DFT (r2SCAN) gives Ga3AlP2Sb2 in #35 (+1.5% [001] uniaxial strain) a ΔE vs. the undeformed cell of 1.413 meV/atom and a stress along the uniaxial loading direction (positive for tension) of 1.251 GPa.
r²SCAN+rVV10 predicts that rhombohedral WS2 (+4.5% equibiaxial strain in (0001)) has a ΔE vs. the undeformed cell of 64.83 meV/atom and a ⟨σ_∥⟩ (tension positive) of 12.10 GPa.
DFT-PBEsol gives GaN in #160 ((0001)-plane biaxial strain: +1.6%, cell clamped out of plane) a ΔE vs. the undeformed cell of 8.315 meV/atom and a ⟨σ_∥⟩ (tension positive) of 7.065 GPa.
rigid-ion Morse (force field) gives rhombohedral BaTiO3 (uniaxial ε_[11-20] = +1.5%, ε_⊥ = 0) (remark: doubtful) a ΔE vs. the undeformed cell of 2.653 meV/atom and a stress along the uniaxial loading direction (positive for tension) of 4.377 GPa.
PET-OMAD-S+D3(BJ) (machine-learned potential) predicts that ordered AlP0.5Sb0.5 in #160 (-3% equibiaxial strain in (10-10)) has a ΔE vs. the undeformed cell of 16.06 meV/atom and a ⟨σ_∥⟩ (tension positive) of -3.659 GPa.
SCAN gives antiperovskite Sr3SnO in #221 (-1.6% [001] uniaxial strain) a ΔE vs. the undeformed cell of 2.514 meV/atom and a stress along the uniaxial loading direction (positive for tension) of -1.596 GPa.
mBEEF predicts that MgCd7SSe7 in #156 (-1.5% equibiaxial strain in (0001)) has a ΔE vs. the undeformed cell of 4.110 meV/atom and a ⟨σ_∥⟩ (tension positive) of -1.337 GPa.
BLYP predicts that Na2Bi2O2SSe in P4mm (+0.75% uniaxial strain along [001]) has a ΔE vs. the undeformed cell of 0.192 meV/atom and a stress along the uniaxial loading direction (positive for tension) of 0.517 GPa.
DFT-PBEsol predicts that Ga2Al2BAs5 in #160 (+1% equibiaxial strain in (10-10)) has a ΔE vs. the undeformed cell of 2.061 meV/atom and a ⟨σ_∥⟩ (tension positive) of 1.557 GPa.
DFT-PBEsol predicts that CsCl2 in I4/mmm (-1.5% uniaxial strain along [100]) has a ΔE vs. the undeformed cell of 0.316 meV/atom and a stress along the uniaxial loading direction (positive for tension) of -0.179 GPa.
MACE-MPA-0 (machine-learned potential) predicts that SrGaN in P4/nmm (-1% uniaxial strain along [100]) has a ΔE vs. the undeformed cell of 0.453 meV/atom and a stress along the uniaxial loading direction (positive for tension) of -0.752 GPa.
DFT (r2SCAN) gives Y2Sc2AlN5 in #160 (uniaxial ε_[1-100] = +2%, ε_⊥ = 0) a ΔE vs. the undeformed cell of 5.213 meV/atom and a stress along the uniaxial loading direction (positive for tension) of 6.786 GPa.